Task: estimate the optB88-vdW result for Fe substituting for Pt (site 3 of 3) in NbV4Pt5 [P4/mmm] (20% Fe).
Answer: density of states N(E) averaged over approximately E_F ± 0.4 eV 0.960 states/eV per atom

Q: What does HSE06 hybrid DFT give for Hf4Zr2CN5 [C2/m]?
A: The density of states N(E) averaged over approximately E_F ± 0.4 eV is 0.224 states/eV per atom.

Q: What does optB88-vdW give for Ir substituting for Co in NbCo4Cu [F-43m] (1 in 16)?
A: The density of states N(E) averaged over approximately E_F ± 0.4 eV is 1.273 states/eV per atom, the spin polarization around the Fermi energy is -45.18 %, the net spin magnetic moment per cell is 10.99 μ_B and the maximum spin magnetic moment on a single atom is 0.861 μ_B.

Task: estimate the GGA-PBEsol result for Zn_Al in Al2AuCa [Cmcm, #63] (1 in 16).
Answer: density of states N(E) averaged over approximately E_F ± 0.4 eV 0.348 states/eV per atom

Task: estimate the GGA-PBEsol result for Pb_Ag in AgRhF6 [R-3, #148] (1 in 4).
Answer: density of states N(E) averaged over approximately E_F ± 0.4 eV 0.631 states/eV per atom, spin polarization around the Fermi energy -53.22 %, net spin magnetic moment per cell 6.996 μ_B and maximum spin magnetic moment on a single atom 0.807 μ_B

Task: estimate the GGA-PBEsol result for neutral Zn_V in ZnMn2V [P4/mmm, #123] (32-atom cell) (remark: doubtful).
Answer: density of states N(E) averaged over approximately E_F ± 0.4 eV 0.582 states/eV per atom, spin polarization around the Fermi energy -38.49 %, net spin magnetic moment per cell 25.14 μ_B and maximum spin magnetic moment on a single atom 2.064 μ_B

Task: estimate the GGA-PBEsol result for neutral Cu_i in CuNiYSi2 [I-4m2, #119] (25-atom cell).
Answer: density of states N(E) averaged over approximately E_F ± 0.4 eV 0.378 states/eV per atom

Task: estimate the vdW-DF-cx result for Sc4SnC2Se [P-6m2].
Answer: density of states N(E) averaged over approximately E_F ± 0.4 eV 0.260 states/eV per atom

Task: estimate the SG4 result for Fe substituting for Co (next to 4 Ge and 4 Si) in Co2Ni2Ge3Si5 [Cm] (25% Fe).
Answer: density of states N(E) averaged over approximately E_F ± 0.4 eV 0.302 states/eV per atom

Task: estimate the HSE06 hybrid DFT result for neutral Va_Pd (site 2 of 5) in SnPd14Ti [P4/mmm, #123] (32-atom cell).
Answer: density of states N(E) averaged over approximately E_F ± 0.4 eV 0.674 states/eV per atom

Task: estimate the HSE06 hybrid DFT result for N_O (6-fold site) in NbSr6O8 [I4/mmm, #139] (1 in 16).
Answer: density of states N(E) averaged over approximately E_F ± 0.4 eV 0.241 states/eV per atom

Task: estimate the r2SCAN meta-GGA result for Zr_Ti in TaTiN [P3m1, #156] (16.7% Zr).
Answer: density of states N(E) averaged over approximately E_F ± 0.4 eV 0.303 states/eV per atom

Task: estimate the r2SCAN+rVV10 result for PdPt14Mn [P4/mmm, #123].
Answer: density of states N(E) averaged over approximately E_F ± 0.4 eV 1.238 states/eV per atom, spin polarization around the Fermi energy 3.69 % and maximum spin magnetic moment on a single atom 4.143 μ_B

Q: What does GGA-PBEsol give for Ga_Zn in ZnRhCa [C2/m, #12] (1 in 12) (remark: doubtful: it relaxed to a cell whose proportions differ from the given one's by over 8%)?
A: The density of states N(E) averaged over approximately E_F ± 0.4 eV is 0.560 states/eV per atom.

Task: estimate the r2SCAN+rVV10 result for neutral C_i in ZnLa2Si [P2_1/m, #11] (32-atom cell).
Answer: density of states N(E) averaged over approximately E_F ± 0.4 eV 0.810 states/eV per atom

Task: estimate the GGA-PBEsol result for CuAu6V [Pmmm, #47].
Answer: density of states N(E) averaged over approximately E_F ± 0.4 eV 0.715 states/eV per atom and maximum spin magnetic moment on a single atom 2.487 μ_B